First-principles data

Crystal; Symmetry; System; Functional; Remark; Result
(110) Al4CuIr5 surface; P4/mmm; slab thickness = 8.4 Å; DFT-PBEsol; -; specific surface energy 2.39 J m-2
VNbC; C2/m; -; r²SCAN+SOC; -; density of states within about 0.4 eV of the Fermi energy 0.527 states/eV per atom
(001) PtBa4P surface; C2/c; slab thickness = 12.7 Å; DFT-r2SCAN; -; WF 2.31 eV
K3NO3; I4cm; -; M08-HX; doubtful; computed maximum bandgap in the neighbourhood of the Fermi energy 4.426 eV
(10-10) Fe3Cr3GeAs2 surface; P-62m; slab thickness = 15.3 Å; DFT-HSE06; doubtful: it includes the strain energy of another functional's geometry; specific surface energy 0.61 J m-2
TaHf2S4Te2; Cm; -; r²SCAN+D3(BJ); -; formation energy per atom -1.21 eV/atom
(110) AgTi2Zr3 surface; P4/mmm; slab thickness = 10.8 Å; DFT-HSE06; doubtful: it includes the strain energy of another functional's geometry; specific surface energy 1.63 J m-2
RhRuMgSi; F-43m; -; DFT (LDA); -; computed E_gap 0.00 eV
α′-gallium sesquisulfide; Cc; Hf-for-Ga substitution (site 2 of 2), 1 in every 12 substituted; r²SCAN+D3(BJ)-ATM; doubtful: it includes the strain energy of another functional's geometry; substitutional energy -0.29 eV
cubic BAs; F-43m; -; DFT-PBEsol; -; εs 10.0
Ag4VHf5; Cmmm; -; MACE-MPA-0 (machine-learned potential); -; "isotropic shear modulus μ (Hill approximation) 35.72 GPa; polycrystalline Young's modulus (Hill) 96.55 GPa; ω_max(Γ) of the simulation cell 146.1 1/cm; Poisson's ratio (Hill) 0.351; isotropic aggregate VP 3.627 km s⁻¹; polycrystalline shear wave velocity 1.736 km s⁻¹"
Zr4Ru; I4/m; neutral Ru vacancy, 25-atom cell, Ru-rich; DFT-PBEsol; -; E_form 2.02 eV
ferroelectric LiNbO3; R3c; H substituting for O, 1 in 24; DFT-HSE06; -; computed ε(lowest unoccupied) − ε(highest occupied) 0.000 eV
ordered Hf0.5Ti1.5Ga; Pmc21; -; PET-OMAD-S (machine-learned potential); without LO-TO splitting; highest optical phonon frequency at Γ 292 1/cm
SnNb2Hf; P21/m; -; HSE12; -; density of states within about 0.2 eV of the Fermi energy 0.500 states/eV per atom
Pb2SnCd3As3Sb3; Cm; -; DFT-r2SCAN; -; B0 42 GPa
AgCu3Pd6Sr2; P-6m2; -; MACE-MPA-0 (machine-learned potential); -; "polycrystalline shear wave velocity 2.231 km s⁻¹; θD^el 279.5 K"
Ga4In2N5As; P3; neutral N vacancy (next to 3 Ga and 1 In), 36-atom host supercell, chemical potentials taken from the elemental phases; DFT-r2SCAN; -; E_form 3.26 eV
(100) Cu5Pd7 surface; C2/m; slab thickness = 3.6 Å; DFT-r2SCAN; -; "nearest-neighbor distance averaged over all atoms 2.510 angstrom; film thickness measured between the outermost atomic centers 2.405 angstrom; separation of the closest pair of atoms 2.421 angstrom"
Mg5SSe4; Immm; (010) surface, 5.4 Å film; rVV10; -; computed min. direct gap 2.250 eV
(100) Pd3Pt2Fe4 surface; C2/m; slab thickness = 12.0 Å; DFT-PBEsol; doubtful; spin polarization near the Fermi level -61.64 %
paratellurite (tellurium dioxide); -; P-for-O substitution, x_P = 6.25%; DSH; -; "computed ε(lowest unoccupied) − ε(highest occupied) 1.529 eV; total magnetization of the cell 1 μ_B; max. atomic spin moment ms 0.492 μ_B"
Sn3Ni2RhLa3; P-62m; -; DFT-PBEsol; -; volume 21.7 A^3/atom
W6PtAl; Pm-3; -; BEEF-vdW; -; volume 15.9 A^3/atom